Formula; Symmetry; System; Theory; Remark; Ionization potential [eV]
CaS2O6; R3; sheet, 1 layer; DFT (LDA); -; 8.59
AlB3N4; R3m; (11-20) surface, 6.7 Å film; WC; -; 5.38
Lu2Zr2O7; C2/m; (010) surface, 9.2 Å film; DFT-PBEsol; -; 6.09
CuAsO₂; -; sheet; DFT (LDA); -; 4.79
InGaSb₂; I4̄2d; (110) slab, 11.2 Å film; DFT-r2SCAN; -; 4.72
UTi2O6; C2/m; (110) surface, 6.8 Å film; DFT-r2SCAN; -; 4.77
ZrSnTe₄; Imma; (110) slab, 8.4 Å film; DFT-HSE06; doubtful: this k-mesh is coarse for a metal; 5.72
SnGe₃Se₃Te; Cm; (010) slab, 4.1 Å film; DFT-PBEsol; -; 4.76